Computed values

| Crystal | Symmetry | System | measured | Theory | Remark | Result |
|---|---|---|---|---|---|---|
| rhombohedral Rb3Sc3HfSe8 (rubidium scandium hafnium selenide) | R-3m | 300 K | - | r2SCAN+rVV10 | - | lattice thermal conductivity 1.9 W/(m K); isotopically pure lattice thermal conductivity 1.9 W/(m K); lattice thermal conductivity in 100 nm grains 1.4 W/(m K); lattice thermal diffusivity 1.3 mm²/s; isochoric heat capacity 1.40 MJ/(m³ K); heat capacity weighted anharmonic linewidth percent of frequency 1.9 |
| tetragonal CaAg2F8 (calcium silver fluoride) | I422 | 300 K | - | DFT (r2SCAN) | - | lattice thermal conductivity (a) 1.4 W/(m K); lattice thermal conductivity (b) 1.4 W/(m K); lattice thermal conductivity (c) 1.7 W/(m K) |
| Pt2GaCrO8 | Cmmm | at 600 K | - | DFT (r2SCAN) | metallic, and in good metals electrons carry most of the heat; the lattice part leaves out scattering by electrons, so may be too high | lattice thermal conductivity 14 W/(m K); isotopically pure lattice thermal conductivity 14 W/(m K); lattice thermal conductivity in 100 nm grains 9.6 W/(m K); lattice thermal diffusivity 3.9 mm²/s; isochoric heat capacity 3.67 MJ/(m³ K); heat capacity weighted anharmonic linewidth percent of frequency 1.9 |
| YAuSe2 | Pmn21 | at 300 K | - | r2SCAN+rVV10 | - | lattice thermal conductivity within one 100 nm grain (a) 0.87 W/(m K); lattice thermal conductivity within one 100 nm grain (b) 0.81 W/(m K); lattice thermal conductivity within one 100 nm grain (c) 0.69 W/(m K) |
| BaMgF4 | Cmc21 | - | spontaneous polarisation = 7.7 μC/cm² | DFT (r2SCAN) | - | spontaneous polarisation 8.2 μC/cm²; switching barrier upper bound 7.6 meV/atom; polar well depth upper bound 7.6 meV/atom; ideal switching field upper bound 15.8 MV/cm; non-polar reference's energy above the crystal 7.6 meV/atom |
| AuF | P21/m | at 300 K | - | r2SCAN+rVV10 | - | median free path (heat carriers) 29 nm; median speed (heat carriers) 2.0 km/s; median lifetime (heat carriers) 12 ps |
| tetragonal YAgOTe | P4/nmm | - | - | DFT (r2SCAN) | - | calculated least direct gap with spin-orbit coupling 1.62 eV |
| rhombohedral ZnGaAsS | R3m | - | - | DFT (r2SCAN) | - | rms displacement along one axis at 298 K (Zn) 0.105 Å; rms displacement along one axis at 298 K (Ga) 0.091 Å; rms displacement along one axis at 298 K (As) 0.086 Å; rms displacement along one axis at 298 K (S) 0.089 Å |
| rhombohedral CdIn4P4Se | R3m | - | - | r2SCAN + SOC | The undoped crystal's own electrons and holes change the coefficient by 10 μV/K or more up to 10¹⁸ per cm³ at 900 K, and the second set's often at heavier doping and lower temperature too. Those values hang on the gap, and on giving electrons and holes the same relaxation time. r2SCAN usually makes a gap too narrow. HSE06 gives these bands a gap of 1.24 eV | undoped conductivity over relaxation time (a, 600 K) 0.00067 ×10¹⁸ per Ω m s; undoped conductivity over relaxation time (a, 900 K) 0.021 ×10¹⁸ per Ω m s; undoped conductivity over relaxation time (c, 600 K) 0.00057 ×10¹⁸ per Ω m s; undoped conductivity over relaxation time (c, 900 K) 0.018 ×10¹⁸ per Ω m s |
| RbSeH | P21/m | - | - | r2SCAN+rVV10 | - | rms displacement at 298 K (Rb, a) 0.200 Å; rms displacement at 298 K (Rb, b) 0.190 Å; rms displacement at 298 K (Rb, c) 0.188 Å; rms displacement at 298 K (H, a) 0.288 Å; rms displacement at 298 K (H, b) 0.337 Å; rms displacement at 298 K (H, c) 0.326 Å |
| BaPt2S3 | P41212 | - | - | DFT (r2SCAN) | - | vibrational free energy (50 K) 36 meV/atom; vibrational free energy (100 K) 31 meV/atom; vibrational free energy (200 K) 11 meV/atom; vibrational free energy (298 K) -20 meV/atom; vibrational free energy (600 K) -155 meV/atom; vibrational free energy (1000 K) -393 meV/atom |
| monoclinic calcium gallate (CaGa2O4) | P21/c | 600 K | - | DFT (r2SCAN) | - | lattice thermal conductivity 1.5 W/(m K); isotopically pure lattice thermal conductivity 1.5 W/(m K); lattice thermal conductivity in 100 nm grains 1.4 W/(m K); lattice thermal diffusivity 0.52 mm²/s; isochoric heat capacity 2.89 MJ/(m³ K); heat capacity weighted anharmonic linewidth percent of frequency 6.1 |
| monoclinic In2GeTe6 | C2/c | - | - | r2SCAN+rVV10 | without LO-TO splitting | highest zone-center phonon 239 cm-1 |
| orthorhombic lithium hexafluoroferrate | - | - | - | r2SCAN+U | - | rms displacement along one axis at 0 K (Li) 0.089 Å; rms displacement along one axis at 0 K (Fe) 0.042 Å; rms displacement along one axis at 0 K (F) 0.064 Å |
| tetragonal AgZn2AlTe4 (silver zinc aluminum telluride) | I-42m | - | - | DFT (r2SCAN) | - | band gap's slope at 300 K -0.36 meV/K; band gap's zero point shift -54 meV; band gap's shift at 300 K -131 meV; band gap's change from 0 to 300 K -77 meV; mean electronic permittivity 7.80 |
| trigonal Ba3Bi2TeO9 | P-3c1 | conduction electrons | - | r2SCAN + SOC | - | Seebeck coefficient at 600 K (doping 1e+18 per cm³) -510 μV/K; Seebeck coefficient at 600 K (doping 1e+19 per cm³) -314 μV/K; Seebeck coefficient at 600 K (doping 1e+20 per cm³) -136 μV/K; Seebeck coefficient at 600 K (doping 1e+21 per cm³) -46 μV/K |